Calculated properties

Si(100)(2×1)-H (one H atop each dimer atom) with 6.8 I per nm² substituted for H, removal of one surface atom as SiI(g), 1.18 nm² cell by rev-vdW-DF2//r2SCAN+rVV10 (remark: not checked against measurements; an upper bound) → energy of removal at the most favourable site found, using surface ligands where any are needed 5.06 eV
amorphous phase of InGaZnO₄ (270 K/ps quench), In atom (bonded to 5 O and 1 H; to 6 O without the defect; 2.13 Å from the defect) at an O vacancy holding one H (charge +1; as H on metal; the missing O was bonded to 1 In, 1 Ga and 1 Zn; nearest metals Ga at 1.8 Å, Zn at 1.9 Å, In at 2.2 Å, Zn at 3.2 Å and Ga at 3.2 Å) by HSE06 on r2SCAN geometries (remark: such values missed their lab check, which had only other elements; a learned potential made the glass) → ¹¹⁵In quadrupole coupling C_Q (eQV_zz/h) 215 MHz